DFT results

| compound | symmetry | system | functional | remark | result |
|---|---|---|---|---|---|
| NdFe4P12 | Im-3 | neutral Fe vacancy, 34-atom cell | PBEsol+DMFT | - | largest local d moment surviving at long times in the paramagnet 0.052 Bohr magnetons; maximum short-time (τ = 0) d-shell moment 1.559 Bohr magnetons |
| cubic CaSiO3 perovskite | Pm-3m | Lu substituting for Ca, 1 in 8 | HSE06 hybrid DFT | doubtful | net μ_spin per cell 0.250 Bohr magnetons; highest spin moment of any atom 0.019 Bohr magnetons |
| Fe3Pt2 | - | (001)-oriented slab, thickness ≈ 9 Å, indexed as {100} in the underlying cubic cell, Co substituted for the outermost Fe | DFT (PBEsol) | - | average nearest-neighbor distance 2.603 Å; height difference Δz between the highest and lowest atoms 7.368 Å; distance from a substituted site to the nearest host atom in the film 2.588 Å |
| TaWGeSi3 | P4mm | point defect V_Si[0] (next to 1 Ge, 4 Si, 1 Ta and 4 W), 24-atom supercell, referenced to the pure elements | optB88-vdW | doubtful: it includes the strain energy of another functional's geometry | energy of formation 2.52 eV |
| NaYSSe | R3m | - | DFT (PBEsol) | - | formation energy per atom -1.81 eV per atom |
| AgCu2Al | Pmmn | (001) surface, 14.0 Å film | GAM | doubtful: it includes the strain energy of another functional's geometry | γ_surf 1.17 J/m^2 |
| Ti2Ta2NbRu5 | P4/mmm | (101) face, 12.0 Å thick film | MGGAC | - | electron work function 3.81 eV |
| PtPdTe4 | C2/m | - | r2SCAN meta-GGA | - | atomic volume 25.5 Å^3/atom |
| Y8Sb3PTe4 | R-3m | neutral Te vacancy (site 1 of 2), 32-atom cell | DFT (PBEsol) | - | electronic DOS in a window of about ±0.4 eV centered on the Fermi energy 0.469 states/eV per atom |
| TaPt2SSe5 | Cm | - | optB86b-vdW | - | calculated E_gap 0.00 eV |
| Be12W | I4/mmm | neutral H interstitial, 52-atom cell | r2SCAN meta-GGA | - | electronic DOS in a window of about ±0.4 eV centered on the Fermi energy 0.153 states/eV per atom |
| Sb6Se2Te7 | Cm | - | rVV10 | - | formation energy per atom -0.15 eV per atom |